Task: estimate the HSE06 ΔSCF on r2SCAN+rVV10 geometries result for an N atom (in C8H23HfN4; bonded to N, 2 C and Hf) of the adsorbed product of the step O-Hf(NEtMe)3* + Me2NNH2 → O-Hf(NEtMe)2(NHNMe2)* + HNEtMe (earlier: Hf(NEtMe)4 binds at O-H and loses NEtMe as HNEtMe) on α-cristobalite SiO₂(101) slab with single (Q3) silanols at a coverage of 4.9 nm⁻² (areal coverage of 0.61 per square nanometer) (remark: not checked against measurements; the product may have lower forms).
Answer: core-level N 1s binding-energy shift (relative to N bonded to N and 2 C in gaseous Me2NNH2) 0.26 eV

Task: estimate the r2SCAN+rVV10//rev-vdW-DF2 result for the reaction MoO2F* → MoO2* + F* on Mo(321) (remark: the same calculation in rev-vdW-DF2 missed its lab check).
Answer: intrinsic activation energy of the surface step, from the adsorbed reactant 0.20 eV

Task: estimate the B2GP-PLYP-D3(BJ)//ωB97X-D3(BJ) result for the gas-phase dissociative ionization e⁻ + AsClBr2 → AsClBr⁺ + Br + 2 e⁻ (remark: not checked against measurements).
Answer: thermodynamic threshold energy at 0 K 11.01 eV

Q: What does HSE give for monoclinic (P21/c) Hf0.5Zr0.5O2 with Zn on 6.25% of the cation sites and compensating vacancies on 3.12% of the O sites (stress-free, one quasi-random Hf15Zr15Zn2O62 cell) (remark: not checked against measurements)?
A: The shortest pseudocubic lattice parameter is 5.146 Å, the length of the middle pseudocubic axis is 5.171 Å and the longest edge of the pseudocubic cell is 5.309 Å.

Q: What does rev-vdW-DF2//r2SCAN+rVV10 give for MoCl5 adsorbed on a full inhibitor layer of acetic acid (bound by AcOH + OH* → C2H3O2* + H2O; 6.7 per nm²), less one molecule per cell, on a-HfO₂ slab with 6.7 surface OH per nm² (lateral cell area: 1.19 nm²) (remark: not checked against measurements; includes a rearrangement of the surface; one patch of a glass that a learned potential made)?
A: The energy change on adsorption of the intact molecule (negative if bound) is -1.21 eV.

Task: estimate the transition-state theory on optB88-vdW//r2SCAN+rVV10 result for the reaction O-H* + Ru(EtCp)2 → O-Ru(EtCp)* + EtCpH (Ru(EtCp)2 = bis(ethylcyclopentadienyl)ruthenium) at a full inhibitor layer of butylphosphonic acid (bound by BuPO3H2 + OH* → PC4H10O3* + H2O; 3.4 per nm²) on amorphous TiO2 with 4.1 OH per nm² (1.46 nm² cell, gas at 10 Pa) (remark: not checked against measurements; from a constrained structure, not a true saddle; its electronic state is in doubt; one patch of a glass that a learned potential made; the final products' energy is unknown; with estimated vibrations).
Answer: base-10 logarithm of the per-site net rate in s⁻¹ at 150 °C, assuming no competing reactions -97.1, base-10 logarithm of the per-site net rate in s⁻¹ at 250 °C, assuming no competing reactions -78.9 and base-10 logarithm of the per-site net rate in s⁻¹ at 350 °C, assuming no competing reactions -66.5

Task: estimate the HSE result for polar orthorhombic (Pca21) ZrO₂ with La on 3.12% of the cation sites and Cl on 1.56% of the anion sites (cell and ions relaxed to zero stress, single Zr₃₁LaO₆₃Cl SQS cell, single-domain state, 1 along the long axis, 3 along P measured from the fluorite phase) (remark: not checked against measurements).
Answer: piezo coefficient d33 -1.8 pm/V, piezo coefficient d31 -5.6 pm/V, piezo coefficient d32 -2.5 pm/V, piezo coefficient d15 -5.2 pm/V, piezo coefficient d24 6.6 pm/V and clamped-film piezoelectric coefficient d33,f along c -3.94 pm/V

Q: What does ωB97M-V without VV10//ωB97X-D3(BJ) give for gaseous TeH(NEtMe) (name: (ethylmethylamido)hydridotellurium) (remark: not checked against measurements)?
A: The rotationally averaged electronic polarisability in the static limit is 13.2 Å^3.

Task: estimate the DLPNO-CCSD(T)/CBS//B3LYP-D4 plus ωB97M-V/SMD solvation result for the cleavage of the Si-N bond in SiH₂(NH₂)-NHSiH₃ (a model cluster for hydrogen-rich silicon nitride or polysilazane) by aqueous HF (microsolvated by 3 additional waters, etchant at 1 mol L⁻¹, second alternative to the lowest-energy path found, associative mechanism) (remark: this method missed its lab check; ωB97M-V's Si-N barriers are far below those from measured etch rates).
Answer: maximum Gibbs energy rise from the reactants or any minimum to a later transition state at 25 °C 85.7 kJ mol⁻¹

Q: What does rev-vdW-DF2 give for the reaction Ru(tmm)(CO)2* → Ru(tmm)(CO)* + CO* on Ru(0001) (tmm: trimethylenemethane) (remark: this method puts whole depositions too far uphill)?
A: The reaction energy at infinite separation of the adsorbed species is -0.39 eV.

Task: estimate the HSE result for the Σ21 (111) twist grain boundary in diamond-cubic Si (remark: not checked against measurements; the cut leaves faces that lie above the crystal's plain ones).
Answer: work of separation 2.78 J/m²

Q: What does a collision-limit estimate on CCSD(T)//PBE0-D3(BJ) give for the gas-phase reaction WH5 → WH4 + H (remark: not checked against measurements)?
A: The log10 of the upper limit to the high-pressure-limit rate constant (s⁻¹) at 200 °C is -10.2, the log10 of the upper limit to the high-pressure-limit rate constant (s⁻¹) at 300 °C is -5.7 and the log10 of the upper limit to the high-pressure-limit rate constant (s⁻¹) at 400 °C is -2.5.